Calculated properties

| formula | system | method | remark | result |
|---|---|---|---|---|
| a-HfO<sub>2</sub> with a surface OH coverage of 6.7 per nm² | reaction O-H* + HfCl4 → O-HfCl3* + HCl at a full inhibitor layer of butyltrihydroxysilane (bound by Si(nBu)(OH)3 + OH* → SiC4H11O3* + H2O; 4.2 per nm²), cell footprint 1.19 nm² | optB88-vdW//r²SCAN+rVV10 | not checked against measurements; one patch of a glass that a learned potential made; other bonds change too; the reference layer relaxed to a lower form | reaction energy including product desorption, relative to the separated reactants 0.28 eV |
| model of the native oxide film on cobalt, wurtzite CoO(0001) with bridging OH at a surface density of 5.7 nm⁻² | reaction [C2H5O]* + Ru(tmm)(CO)3 → [C2H5O]Ru(tmm)(CO)2* + CO (Ru(tmm)(CO)3 = tricarbonyl(trimethylenemethane)ruthenium) at a full inhibitor layer of ethanol (bound by EtOH + OH* → C2H5O* + H2O; 5.7 per nm²), cell footprint 1.40 nm², gas pressure set to 10 Pa | transition-state theory on r²SCAN+rVV10 | not checked against measurements; from a constrained structure, not a true saddle; with estimated vibrations | Arrhenius activation energy at 250 °C, relative to the adsorbed state 4.34 eV; log10 of the first-order pre-exponential factor for reaction of the adsorbed species in s⁻¹ at 250 °C 13.0; log10 of the rate constant from the adsorbed state in s⁻¹ at 250 °C -28.8; decadic logarithm of the reaction probability per incident molecule at 250 °C -43.7 |
| bare TiN(100) | MoCl5 adsorbed on a full inhibitor layer of benzenethiol (bound by PhSH → C6H5S* + ½ H2; 2.8 per nm²), 1.78 nm² cell | transition-state theory on rev-vdW-DF2//r²SCAN+rVV10 | not checked against measurements; with estimated vibrations | k<sub>B</sub> T² d ln k<sub>des</sub>/dT for molecular desorption at 400 °C 2.37 eV; lg(k<sub>des</sub>/s⁻¹), molecular desorption, T = 250 °C -3.5; lg(k<sub>des</sub>/s⁻¹), molecular desorption, T = 400 °C 1.6; lg(k<sub>des</sub>/s⁻¹), molecular desorption, T = 550 °C 4.8 |
| hydroxylated monoclinic ZrO2(-111), with 4.5 bridging OH per nm², carrying the product of O-H* + Mo(NMe2)4 → O-Mo(NMe2)3* + HNMe2 | reaction Mo(NMe2)3* + H2 → MoH(NMe2)2* + HNMe2 (with further changes of bonds), cell footprint 1.33 nm², gas pressure set to 10 Pa | transition-state theory on HSE06-D3(BJ)//r²SCAN+rVV10 | not checked against measurements; a barrierless path may exist; a structure isn't fully relaxed; the precursor's own reaction is doubtful | log10 of the reverse rate constant in s⁻¹ at 250 °C 6.6 |
| a-SiO<sub>2</sub> with a surface OH coverage of 4.1 per nm² | reaction O-H* + Ru(tmm)(CO)3 → O-Ru(CO)3(tmm·H)* (Ru(tmm)(CO)3 = tricarbonyl(trimethylenemethane)ruthenium) at a full inhibitor layer of phenylphosphonic acid (bound by PhPO3H2 + OH* → PC6H6O3* + H2O; 3.4 per nm²), cell footprint 1.45 nm², gas pressure set to 10 Pa | transition-state theory on HSE06-D3(BJ)//r²SCAN+rVV10 | not checked against measurements; a surface atom is drawn up, over an unknown barrier; from a constrained structure, not a true saddle; one patch of a glass that a learned potential made; the slab has a lower form; with estimated vibrations | log10 of the rate constant from the adsorbed state in s⁻¹ at 250 °C -35.7 |
| bare (110) face of tungsten | reaction [C5H7O2]* + Hf(MeCp)2Me2 → Me* + [C5H7O2]Hf(MeCp)2Me* (Hf(MeCp)2Me2 = dimethylbis(methylcyclopentadienyl)hafnium) at a full inhibitor layer of acetylacetone (enol) (bound by Hacac → C5H7O2* + ½ H2; 2.7 per nm²), cell footprint 1.48 nm², gas pressure set to 10 Pa | transition-state theory on r²SCAN+rVV10 | not checked against measurements; a higher saddle may lie on the way; an unconfirmed saddle; the product can fall back, so it assumes a further step that takes 1 s; with estimated vibrations | log10 of net reaction events per site per second at 150 °C, disregarding competing reactions -22.6; log10 of net reaction events per site per second at 250 °C, disregarding competing reactions -19.0; log10 of net reaction events per site per second at 350 °C, disregarding competing reactions -17.4 |
| amorphous Si<sub>3</sub>N<sub>4</sub>, surface groups: 4.3 NH<sub>2</sub>/nm² + 4.3 NH/nm² | reaction N-H* + HfCl4 → N-HfCl3* + HCl at a full inhibitor layer of (3-aminopropyl)triethoxysilane (bound by APTES → SiC9H22NO3* + H*; 1.7 per nm²), less one molecule per cell,, cell footprint 1.16 nm², gas pressure set to 10 Pa | transition-state theory on ωB97M-V//r²SCAN+rVV10 | not checked against measurements; its edge-sharing tetrahedra may be unusually reactive; one patch of a glass that a learned potential made; the separated products may be too high; the slab has a lower form; with estimated vibrations | k<sub>B</sub> T² d ln k<sub>des</sub>/dT for the gaseous product at 250 °C 0.69 eV; log10 of the first-order rate constant for desorption of the gaseous product in s⁻¹ at 250 °C 9.1 |
| bare (111) face of copper | reaction Hf(MeCp)2Me2 → Hf(MeCp)2Me* + Me* (Hf(MeCp)2Me2 = dimethylbis(methylcyclopentadienyl)hafnium) at a full inhibitor layer of aniline (bound by aniline → C6H6N* + ½ H2; 5.4 per nm²), cell footprint 1.48 nm², gas pressure set to 10 Pa | transition-state theory on r²SCAN+rVV10 | not checked against measurements; a higher saddle may lie on the way; a surface atom is drawn up, over an unknown barrier; from a constrained structure, not a true saddle; the product can fall back, so it assumes a further step that takes 1 s; with estimated vibrations | log10 of net reaction events per site per second at 150 °C, disregarding competing reactions -40.0; log10 of net reaction events per site per second at 250 °C, disregarding competing reactions -35.0; log10 of net reaction events per site per second at 350 °C, disregarding competing reactions -31.7 |
| bare (110) face of molybdenum | reaction Si(NCO)4 → Si(NCO)3* + NCO* at a full inhibitor layer of aniline (bound by aniline → C6H6N* + ½ H2; 2.6 per nm²), cell footprint 1.54 nm², gas pressure set to 10 Pa | transition-state theory on r²SCAN+rVV10 | not checked against measurements; an unconfirmed saddle; with estimated vibrations | log10 of the first-order pre-exponential factor for reaction of the adsorbed species in s⁻¹ at 250 °C 7.1; log10 of the rate constant from the adsorbed state in s⁻¹ at 250 °C -7.0 |
| OH- and H-passivated Si(100)-(2×1) with one of each on every dimer and the OH groups lined up on a single side of the row | MoCl5 adsorbed, cell footprint 1.18 nm² | transition-state theory on optB88-vdW//r²SCAN+rVV10 | not checked against measurements; a lower, reacted state exists; includes a surface proton's move | k<sub>B</sub> T² d ln k<sub>des</sub>/dT for molecular desorption at 250 °C 1.68 eV; lg(k<sub>des</sub>/s⁻¹), molecular desorption, T = 150 °C -0.9; lg(k<sub>des</sub>/s⁻¹), molecular desorption, T = 250 °C 3.0; lg(k<sub>des</sub>/s⁻¹), molecular desorption, T = 350 °C 5.6; lg(k<sub>des</sub>/s⁻¹), molecular desorption, T = 450 °C 7.4 |
| bare cubic TaN(100), distorted | reaction Ru(EtCp)2 → C14H17Ru* + H* (by C-H scission, on the surface's metal atoms; Ru(EtCp)2 = bis(ethylcyclopentadienyl)ruthenium), 1.54 nm² cell, gas at 10 Pa | transition-state theory on r²SCAN+rVV10 | this method missed its lab check on sticking probabilities; a higher saddle may lie on the way; a structure isn't fully relaxed; the ideal slab's distortion is peculiar to this cell; with estimated vibrations | log10 of the first-order pre-exponential factor for reaction of the adsorbed species in s⁻¹ at 250 °C 11.4; log10 of the rate constant from the adsorbed state in s⁻¹ at 250 °C 3.0 |
| bare Ru(0001) | reaction [C12H28NSi]* + HfCl4 → Cl* + [C12H28NSi]HfCl3* at a full inhibitor layer of (dimethylamino)dimethyl(octyl)silane (bound by SiMe2(nOct)(NMe2) → SiC12H28N* + ½ H2; 1.9 per nm²), 1.57 nm² cell, gas at 10 Pa | transition-state theory on r²SCAN+rVV10 | not checked against measurements; an unconfirmed saddle; the product can fall back, so it assumes a further step that takes 1 s; with estimated vibrations | log10 of net reaction events per site per second at 150 °C, disregarding competing reactions -15.4; log10 of net reaction events per site per second at 250 °C, disregarding competing reactions -15.1; log10 of net reaction events per site per second at 350 °C, disregarding competing reactions -14.9 |
| amorphous RuO<sub>2</sub> film on Ru(0001) bearing 3.8 OH/nm² (model of the native oxide on Ru) | HfCl4 adsorbed on a full inhibitor layer of pyridine (bound by pyridine → pyridine*; 1.9 per nm²), cell footprint 1.57 nm², gas pressure set to 10 Pa | transition-state theory on r²SCAN+rVV10 | not checked against measurements; one patch of a glass that a learned potential made; the reference layer relaxed to a lower form; with estimated vibrations | log10 of the equilibrium fractional coverage by the intact molecule at 250 °C, ignoring reactions 0.0 |
| Co(0001), with a full layer of H in fcc hollows | MoF6 adsorbed, 0.84 nm² cell, gas at 10 Pa | transition-state theory on r²SCAN+rVV10 | not checked against measurements; another reaction may be faster; crowded by its periodic images; the adsorbed molecule is an ion | log10 of the equilibrium fractional coverage by the intact molecule at 250 °C, ignoring reactions -4.9 |
| bare CoSi<sub>2</sub>(111) slab with a Si-Co-Si top trilayer | reaction MoO2Cl2 → MoO2Cl* + Cl* at a full inhibitor layer of (dimethylamino)trimethylsilane (bound by SiMe3(NMe2) → SiC5H14N* + H*; 2.7 per nm²), cell footprint 1.10 nm², gas pressure set to 10 Pa | transition-state theory on r²SCAN+rVV10 | not checked against measurements; from a constrained structure, not a true saddle; the inhibitors move aside, over an unknown barrier; the top may be a constrained point on the way into the layer; with estimated vibrations | Arrhenius activation energy at 400 °C, relative to the adsorbed state 0.36 eV; log10 of the first-order pre-exponential factor for reaction of the adsorbed species in s⁻¹ at 400 °C 10.7; log10 of the rate constant from the adsorbed state in s⁻¹ at 400 °C 8.1; log10 of the reverse rate constant in s⁻¹ at 400 °C 0.6; log10 of the site-normalized forward reaction rate in s⁻¹ at 400 °C, treating the reaction as irreversible -1.7 |
| 2×1 reconstruction of the Si<sub>0.5</sub>Ge<sub>0.5</sub> (100) surface terminated with one chlorine per dimerized atom | reaction SiH3Cl → SiH3* + Cl* (opening one of the surface's Si-Ge bonds), cell footprint 1.22 nm² | ωB97M-V//r²SCAN+rVV10 | not checked against measurements; one random arrangement of the alloy | reaction energy before product desorption, relative to the separated reactants 0.90 eV |
| a-Al<sub>2</sub>O<sub>3</sub> with 7.2 F/nm² | reaction HfCl4 → HfCl3* + Cl* at a full inhibitor layer of (dimethylamino)trimethylsilane (bound by SiMe3(NMe2) → SiMe3(NMe2)*; 0.9 per nm²), cell footprint 1.11 nm² | optB88-vdW//r²SCAN+rVV10 | not checked against measurements; one patch of a glass that a learned potential made; the slab has a lower form | reaction energy before product desorption, relative to the separated reactants -1.37 eV |